Simulation summary

## Mn3TeO6 (space group R-3, rhombohedral)
r²SCAN results
net magnetic moment μ: 1.50 μB per atom